Calculated properties

Zr2TiGe2 [P4/mbm], (101) surface, 11.6 Å film by HSE → average DOS within approximately ±0.2 eV of the Fermi level 0.619 states/eV per atom
Sr2AgZn [P4/mmm, #123] by HSE → average DOS within approximately ±0.2 eV of the Fermi level 0.721 states/eV per atom, Fermi-surface average of v_F 5.436 10⁵ m/s
Mg5Pd4Ni [P4/mmm, #123] by HISS (remark: doubtful) → average DOS within approximately ±0.2 eV of the Fermi level 0.301 states/eV per atom
MgRhZn, (001) film, about 14 Å thick (on the ordered crystal's own axes), with Ag for the outermost Mg by rev-vdW-DF2 → average DOS within approximately ±0.2 eV of the Fermi level 0.368 states/eV per atom
NpAsTe(100) surface [P4/nmm, #129], t_film = 4.1 Å by r²SCAN → average DOS within approximately ±0.2 eV of the Fermi level 0.537 states/eV per atom, spin polarization near E_F 47.99 %, maximum local spin moment 3.699 Bohr magnetons
ScZr2N3, film, in (10-10) orientation,, ≈11-Å-thick layer, film plane {211} in the underlying cubic frame, outermost N exchanged for O by r²SCAN → average DOS within approximately ±0.2 eV of the Fermi level 0.343 states/eV per atom
LaZn2As2, (10-11) film, about 10 Å thick (on the ordered crystal's own axes), with Mg for the outermost Zn by GGA-PBEsol → average DOS within approximately ±0.2 eV of the Fermi level 0.451 states/eV per atom
NbWB(100) surface [Cmcm, #63], t_film = 4.9 Å by GGA-PBEsol → average DOS within approximately ±0.2 eV of the Fermi level 0.862 states/eV per atom
Hf2IrSi2, film, in (100) orientation,, around 8 Å in thickness, indices relative to the ordered structure's axes, outermost Ir exchanged for Co by vdW-DF2 → average DOS within approximately ±0.2 eV of the Fermi level 0.862 states/eV per atom, maximum local spin moment 0.003 Bohr magnetons
Sn2Si3C4Ge [Imm2] by LDA → average DOS within approximately ±0.2 eV of the Fermi level 0.227 states/eV per atom
La3RhSe2(110) surface [I4/mmm, #139], t_film = 12.1 Å by r²SCAN+SOC → average DOS within approximately ±0.2 eV of the Fermi level 0.561 states/eV per atom
ZrTaIr2(110) surface [P4/mmm, #123], t_film = 4.2 Å by GGA-PBEsol → average DOS within approximately ±0.2 eV of the Fermi level 1.049 states/eV per atom
Ti2NbSn [Ama2], (110) surface, 6.4 Å film by HSE → average DOS within approximately ±0.2 eV of the Fermi level 0.640 states/eV per atom
BaRuP(101) surface [P4/nmm, #129], t_film = 11.2 Å by optB88-vdW → average DOS within approximately ±0.2 eV of the Fermi level 0.738 states/eV per atom
Ba2SrMg(110) surface [P4/mmm, #123], t_film = 9.2 Å by r²SCAN+SOC (remark: doubtful) → average DOS within approximately ±0.2 eV of the Fermi level 1.443 states/eV per atom
PtZn3 [Pmmn, #59] by r²SCAN → average DOS within approximately ±0.2 eV of the Fermi level 0.267 states/eV per atom